Computed values

crystal & theory & result \\
\hline
SiC(111)B [F$\bar{4}$3m]/orthorhombic InGaN$_{2}$(100) [wurtzite (11-20)] heterointerface & r2SCAN+rVV10 with HSE06 band edges & valence-band edge of SiC above that of InGaN$_{2}$ 0.55 eV; conduction-band edge of SiC above that of InGaN$_{2}$ 1.18 eV \\
tetragonal Ga$_{2}$Te$_{5}$(121)/tetragonal CdSnAs$_{2}$(100) heterointerface & r2SCAN+rVV10 with HSE06 band edges & valence-band edge of Ga$_{2}$Te$_{5}$ above that of CdSnAs$_{2}$ -0.42 eV; conduction-band edge of Ga$_{2}$Te$_{5}$ above that of CdSnAs$_{2}$ 0.88 eV \\